Computed values

- rhombohedral yttrium oxide fluoride (space group R-3m), C dopant on an Y site: DFT-r2SCAN minimum C–O interatomic distance in charge state +1 1.28 angstrom, off-centre displacement of the C atom at charge +1 1.25 angstrom, minimum C–O interatomic distance in charge state -1 1.33 angstrom, off-centre displacement of the C atom at charge -1 1.52 angstrom, minimum C–O interatomic distance in charge state -2 1.42 angstrom, off-centre displacement of the C atom at charge -2 1.64 angstrom
- the reaction Mo(NH2)F4* → Mo(NH)F4* + H* on Mo/N-terminated β-Mo2N(001): harmonic transition-state theory on r²SCAN+rVV10//rev-vdW-DF2 (remark: the same calculation in rev-vdW-DF2 missed its lab check on barriers) log10 of the reverse reaction rate per site in s⁻¹ at unit coverages and 300 °C 1.2
- diamond-cubic Ge (space group Fd-3m), B on Ge's site next to interstitial F, in its lowest form at each charge: DFT-HSE06 minimum principal component of the elastic dipole tensor for q = 0 (positive = expansive) -5.5 eV, intermediate principal elastic dipole component, charge 0 (sign convention: positive = expansive) -5.5 eV, largest principal value of the elastic dipole tensor in charge state 0 (positive for lattice expansion) 7.7 eV
- O vacancy decorated with 2 F atoms close to the a-Al2O3/bixbyite-In2O3(001) interface, distance from interface 1 into the amorphous Al2O3: 1.9 Å: HISS (remark: one site in one model; not checked against measurements) energy required to remove 2 F as free atoms, with the charge staying at 0 12.22 eV
- P-doped silica glass (PSG, atomic P/Si = 1/8, Si32P4O74 supercell), one CH4 molecule, saddle point at the diffusion bottleneck in one simulation cell, ring of 9 Si + 1 P + 10 O, center 2.12 Å from the nearest unperturbed host atom, closest contact d(H–O) = 2.07 Å: r²SCAN+rVV10 (remark: the glass is a bond-switching model) guest harm. vib. freq. (7th highest, glass fixed) 1380 cm-1, guest harm. vib. freq. (8th highest, glass fixed) 1350 cm-1, guest harm. vib. freq. (9th highest, glass fixed) 1330 cm-1, guest harm. vib. freq. (10th highest, glass fixed) 510 cm-1, guest harm. vib. freq. (11th highest, glass fixed) 440 cm-1, guest harm. vib. freq. (12th highest, glass fixed) 410 cm-1
- amorphous In-Ga-Zn oxide (In:Ga:Zn = 4:2:3), O atom (bonded to 3 In and 1 Ga; to 2 In and 1 Ga without the defect; 2.43 Å from the defect) at interstitial H (charge -1; as H on metal; nearest metals In at 1.9 Å, Ga at 2.0 Å, Ga at 2.1 Å, Ga at 2.8 Å and Zn at 3.4 Å): DFT-r2SCAN (remark: such values missed their lab check; a learned potential made the glass; usually not the lowest form at this charge) C_Q(¹⁷O) -4.61 MHz, EFG tensor asymmetry 0.57
- OH-terminated a-MoO3 (4.1 OH/nm²) as a model for molybdenum native oxide, reaction Mo(NMe2)4 → Mo(NMe2)3* + NMe2* (with one of the surface's O pulled off it and onto the Mo; Mo(NMe2)4 = tetrakis(dimethylamido)molybdenum), 1.46 nm² surface unit cell, gas-phase pressure of 10 Pa: transition-state theory on r²SCAN+rVV10 (remark: this method missed its lab check on sticking probabilities; from a constrained structure, not a true saddle; its electronic state is in doubt; one patch of a glass that a learned potential made; with estimated vibrations) log10 of the attempt frequency for reaction from the adsorbed state in s⁻¹ at 250 °C 12.3, log10 of the rate constant from the adsorbed state in s⁻¹ at 250 °C -6.8
- corundum (aluminium oxide), Te dopant on an O site, charge 0, atom: O with 4 Al at 1.80 to 2.25 Å, 2.8 Å from the defect: PBEsol ΔSCF on r²SCAN geometries (remark: such values missed their lab check) O 1s core-level binding energy shift from the defect-free crystal -0.73 eV